DFT results

HfO2 (amorphous, 6.7 surface F per nm²), Cl atom (bonded to Ti, and to 2 Hf of the surface) of intact adsorbed TiCl4, areal coverage of 0.84 per square nanometer by HSE06 ΔSCF on r2SCAN+rVV10 geometries (remark: its lab check passed, but had no case like this; one small patch, and a learned potential made the glass; the surface is metastable, as it has a lower form; a bond of the surface opens) => Cl 2p3/2 core-level binding energy (CLBE, from the surface's pre-adsorption vacuum level, aligned to one measured peak) 204.72 eV
GaN(0001) with 75 % Cl coverage relative to top-layer Ga, etch step *GaCl + *N + HF(g) + HF(g) → *GaCl-F + *N-H + HF(g), where F is shared with Ga and Ga (HF splitting its H-F bond over GaCl and N, with a second HF as the proton's relay), site with one N atom initially bonded to four Ga atoms (1.93, 1.94, 1.95, 1.98 Å), 1.05 nm² surface cell by ωB97M-V//r2SCAN+rVV10 (remark: not checked against measurements; a higher saddle may lie on the way; other bonds change too; the polar slab has an unscreened field; the saddle covers only a later part of the step) => ΔE‡ relative to the adsorbed state 1.89 eV, transition state energy with respect to the separated reactants 0.92 eV, effective barrier including desorption, defined as the largest rise from any state to a later state 1.89 eV
Au on W's site in amorphous Ta40W35Si25, mean over sites by RPBE on r2SCAN geometries (remark: not checked against measurements; a learned potential made the glass; only 1 site gave a value; sites were chosen for an easy hop of the host's atom) => impurity–vacancy binding energy with a neighboring V_W (positive values mean attraction) 0.25 eV, migration barrier into a neighboring W vacancy 2.02 eV, vacancy-mechanism activation energy referenced to W self-diffusion, ΔEm − Eb with Eb positive for attraction -0.82 eV
single Mo impurity atom in a bond-switched amorphous SiO2 network at ordinary density, ground-state site in each structural model, averaged over models by r2SCAN+rVV10 on r2SCAN geometries (remark: not checked against measurements; the glass is a bond-switching model) => (2+/+) double donor level above the valence band 2.38 eV, (+/0) donor level above the valence band 3.74 eV
niobium arsenide (I41md), substrate-free layer, 1.13 nm thick, parallel to the (112) plane, 10 atomic planes, asymmetric terminations, Nb-terminated upper surface with an ordered array of 3.2 O adatoms per nm², 300 K, current parallel to [11-1] by PBEsol + non-self-consistent spin-orbit coupling on rescaled r2SCAN geometries (remark: not checked against measurements; functionals differ widely on its moments) => ballistic conductance per unit width G/W 2.59 G₀/nm, ballistic Landauer conductance per cross-sectional area G/A 0.178 ×10¹⁵ S/m², ballistic conductance per unit area relative to bulk 6.23, σ/σ_bulk in the constant relaxation time approximation with τ = τ_bulk 3.80
ruthenium aluminide (Pm-3m), randomly distributed B interstitials, 2.8 defects per 100 lattice sites, static lattice, directionally averaged by r2SCAN + Kubo-Greenwood on PBEsol geometries (remark: not checked against measurements) => residual resistivity ρ0 8.5 μΩ-cm, residual resistivity per unit defect concentration 3.0 μΩ cm per % of sites
tungsten (Im-3m), random substitution of tungsten by argon, 6.0 defects per 100 lattice sites by LDA on PBEsol geometries => density of states at the Fermi level 0.50 states/(eV atom)
zinc-blende CdS (F-43m), interstitial Au by HSE06 hybrid DFT (remark: a lower state may be missing; this method missed its lab check) => highest stable charge q 1 e, lowest stable net charge 0.00 e
InGaZnO4 (amorphous, quench rate = 270 K/ps), O atom (bonded to 3 Ga; 3.56 Å from the defect) at an O vacancy with one H 2.7 Å away (charge -1; as H on metal; the missing O was bonded to 1 In, 1 Ga and 1 Zn; the metals nearest to the vacant site are In at 1.3 Å, Ga at 1.6 Å, Zn at 2.7 Å, In at 3.1 Å and Ga at 3.4 Å) by HSE06 on r2SCAN geometries (remark: such values missed their lab check; a learned potential made the glass; metals trap two of the electrons, and in HSE06 such forms are almost never as stable as charge +1) => ¹⁷O QCC (C_Q) 6.39 MHz
bixbyite indium oxide, Cd substitutional on In, charge +1, spin 1, on the In site with 6 O at a mean 2.19 Å, about C2 symmetry, nucleus: In with 6 O at 2.15 to 2.27 Å, 2.27 Å from the atom with the most spin, mean of 2 alike by r2SCAN on HSE06 geometries (remark: a lower, rearranged state exists; the isotropic part lacks core polarization) => indium-115 isotropic HFC constant -40.8 MHz, anisotropic ¹¹⁵In hyperfine interaction constant b (A∥ = a + 2b) -0.66 MHz
α-cristobalite SiO2(101) surface with 2.4 trimethylsiloxy and 2.4 OH groups per nm², band of the Si-O stretch of O bonded to Hf and Si (mixed with the Hf-O stretch of O bonded to Hf and Si; one mode per cell) at the reacting site after the step O-H* + HfCl4 → O-HfCl3* + HCl, in-plane cell area of 1.6 nm² by rev-vdW-DF2 (remark: not checked against measurements; one of several forms of this termination; the product may have lower forms) => IR intensity per cell with the field normal to the surface 230 km/mol
amorphous InGaZnO_x (In/Ga/Zn molar ratio 2/1/1), Zn atom (bonded to 5 O; 3.93 Å from the defect) at an O vacancy (charge +2; the missing O was bonded to 3 In and 1 Zn; nearest metals In at 2.2 Å, In at 2.4 Å, In at 2.4 Å, Zn at 2.9 Å and Ga at 3.5 Å) by r2SCAN meta-GGA (remark: such values missed their lab check; a learned potential made the glass; includes a lasting rearrangement of the glass) => QCC C_Q for Zn-67 -16.6 MHz, asymmetry parameter η of the electric field gradient tensor 0.88
amorphous In-Ga-Zn oxide (In:Ga:Zn = 1:4:1), O atom (bonded to 3 Ga and 1 Zn; 2.89 Å from the defect) at an O vacancy holding one H (charge +1; as H on metal; the missing O was bonded to 1 In, 2 Ga and 1 Zn; nearest metals Ga at 1.8 Å, In at 2.3 Å, Ga at 2.8 Å, Zn at 2.9 Å and Zn at 3.2 Å) by LAK on r2SCAN geometries (remark: such values missed their lab check; a learned potential made the glass) => ¹⁷O QCC (C_Q) -3.44 MHz
clean Co(0001) surface, surface Co atom (bonded to 9 Co, and to Cl and W of the adsorbate; 0.2 Å above the adsorbate-free surface's top heavy atom; one of 3 alike) beside intact adsorbed WCl5, areal coverage of 1.19 per square nanometer by r2SCAN on r2SCAN+rVV10 geometries => ground-state Bader charge of Co 0.10 e, Bader atomic charge q(Co) in the core-hole final state, hole charge counted 0.00 e, ground-state local spin moment of Co 1.74 μB, Co local spin moment in the core-ionized state 0.42 μB, max–min spread in initial-state Co 2p3/2 chemical shifts among like atoms 0.06 eV
W diffusion along the Σ5 (210)[001] symmetric tilt grain boundary in bcc Mo by DFT (PBEsol) (remark: the same calculation in r2SCAN missed its lab check; may depend on the cell's width) => relative energy of the substitutional W–vacancy pair on Mo sites, referenced to the most stable W state there 0.61 eV
the reaction Al(C2H5)3Cl* + NiCl* → Al(C2H5)2Cl* + Ni(C2H5)Cl* on Al-terminated Ni2Al3(10-11) by RPBE//rev-vdW-DF2 (remark: this method puts whole depositions too far uphill) => ΔE_rxn (species adsorbed separately) -0.32 eV
Pca2₁ Hf0.5Zr0.5O2 with 3.12% Ba on cation sites, compensated by vacancies on 1.56% of O sites, (111) layer, +2% biaxial strain, one quasi-random Zr16Hf15BaO63 structure, lowest polarization-inversion path found with no constraint on the path, 32 formula units by r2SCAN+rVV10 (remark: not checked against measurements; the saddle is unconfirmed) => barrier height for polarization switching 25.5 meV per formula unit
a Si vacancy near the interface of HfO2/SiO2 on Si(110), 2.7 Å into the Si from interface 4, the lower (110) face of Si against SiO2, at a site bonded to 4 Si by TASK (remark: one site in one model; a nearby site is lower; a lower state of another sort isn't counted; the same calculation in HSE06 missed its lab check) => ε(0/-1) − E_VBM, Si 0.50 eV
gas-phase ion-pair formation e⁻ + CrO2(OH)(OtBu) → CrO2(OH)⁻ + OtBu⁺ (rearranged) + e⁻ by B2GP-PLYP-D3(BJ)//ωB97X-D3(BJ) (remark: not checked against measurements; the double hybrid and the other functionals disagree) => minimum energy thermochemically required for the reaction at 0 K 8.07 eV
interstitial-type O defect near the boundary of non-crystalline Al2O3 on non-crystalline InGaZn4O7, 0.7 Å into the amorphous Al2O3 from interface 1, bonded to 1 Al + 3 Zn at charge +1, bonded to 1 Al + 1 Ga + 1 Zn at charge -2 by HISS (remark: one site in one model; the defect moves or rebonds away from this site; not converged with the cell's size; the same calculation in HSE06 missed its lab check) => defect level (0/-2) above EV of a-InGaZn4O7 1.78 eV
GaSb (F-43m) with Se on 1.56% of the Sb sites (2.7×10²⁰ cm⁻³), periodic array of neutral dopants, at the undoped r2SCAN+rVV10 lattice, no spin-orbit coupling by LAK on r2SCAN geometries (remark: not checked against measurements) => Fermi level position above the conduction band edge of the undoped host in the rigid-band approximation (RBA) at the same electron count 0.349 eV, rigid-band density of states at the Fermi level of the undoped host at the same electron concentration 2e+21 per eV per cm³
the aqueous cleavage of the Si-N bond of Si(NHSiH3)(NH2)2-NH2 (a cluster model of silicon nitride) by H2PO4⁻, 3 further explicit waters, etchant at 1 mol/L, associative path by ωB97M-V/SMD//B3LYP-D4 (remark: this method missed its lab check; ωB97M-V's Si-N barriers are far below those from measured etch rates) => contribution of the gas-phase electronic energy to Δ‡G at T = 25 °C -21.8 kJ/mol, ΔΔG‡_solv (continuum model, 25 °C) -19.1 kJ/mol, ΔZPVE term in ΔG‡ (25 °C) 15.4 kJ/mol, thermal enthalpy component of the free energy barrier at 25 °C -1.8 kJ/mol, ΔG‡ − ΔH‡ at 25 °C (entropic term, −TΔS‡) 56.3 kJ/mol
reaction Cu(hfac)2(g) + 21/4 O3(g) → Cu(s) + 5/2 CF4(g) + 7/4 CO2(g) + 23/4 CO(g) + 21/4 O2(g) + 2 HF(g), hfac: hexafluoroacetylacetonate by optB88-vdW//rev-vdW-DF2 (remark: this method missed its lab check, putting depositions too far uphill) => reaction energy without zero-point or thermal corrections -15.07 eV, reaction free energy at 200 °C with each gas at 1 bar -23.67 eV, reaction free energy at 300 °C with each gas at 1 bar -25.35 eV, reaction free energy at 400 °C with each gas at 1 bar -27.00 eV
bilayer of BiTeI (Te-Bi-I from the bottom) with its upper layer shifted 5/6 of the cell's long diagonal from AbC CbA stacking, sites lettered from the bottom, anions in capitals, AbC AcB is at 1/3 by r2SCAN+rVV10 (remark: not checked against measurements) => stacking energy with respect to AbC AcB 56.73 meV per unit cell, interlayer spacing d (between the facing atomic planes) 3.776 Å, electrostatic potential jump from the vacuum below to the vacuum above -761.8 mV